DFT results

CdZnAsPS$_6$ (#1) by PET-OMat-S+D3(BJ) (machine-learned potential) → bulk modulus 29 GPa
C (#206), Ga substitutional (Ga$_{C}$), sublattice concentration 1/32 by DFT (PBEsol) (remark: doubtful: the moment doesn't fit the electron count, so bands are partly filled on this k-mesh) → net spin moment of the cell 0.792 μB, largest spin moment on one atom 0.227 μB
B1 HfN, (001) slab, thickness t = 11.2 Å by DFT (PBEsol) (remark: doubtful) → work function 2.3 eV [measured: HfN (Fm-3m): work function 3.7 eV]
fluorite-type PtIn$_2$, substitutional Mg impurity at the In site (Mg$_{In}$), x_Mg = 25% by revTPSS → density of states within about 0.4 eV of the Fermi level 0.394 states/eV per atom